Computed values

A surface Si atom (bonded to 3 O, and to O of the adsorbate; 3.5 Å below the adsorbate-free surface's top heavy atom) beside reacted HCHO (inserted into a surface Si-O bond) on SiO2 (amorphous, 4.1 surface OH per nm²) (adsorbed at an areal density of 0.69/nm²) was studied in r²SCAN+rVV10 (remark: one small patch, and a learned potential made the glass; the surface is metastable, as it has a lower form; other products may be lower), where its shortest Si-O bond distance equals 1.61 Å, its longest Si–O bond length equals 1.62 Å and its Si–O bond length to the adsorbate equals 1.63 Å.